DFT results

According to r2SCAN, a mercury-on-cadmium substitution (HgCd) (site 2 of 4) in Cd4Zn2S3Te3 in P3m1 (1 in 12) has a calculated max. energy gap near E_F of 0.438 eV and a calculated HOMO-LUMO gap of 0.438 eV.
At the HSE06 level, a phosphorus-on-gallium substitution (PGa) in InGaO3 II (16.7% P) shows a calculated max. energy gap near E_F of 2.485 eV and a calculated HOMO-LUMO gap of 0.000 eV. In experiments on undoped InGaO3 (β-Ga2O3 type, C2/m), the band gap is 3.3 eV (approximate).